RPA@r²SCAN predicts that ordered SrSi0.5Ge0.5H6 (space group R-3m) (remark: doubtful: the cell and its end members may not have kept one structure) has a formation energy referenced to the R-3m phases of SrGeH6 and SrSiH6 of -1.067 meV per atom.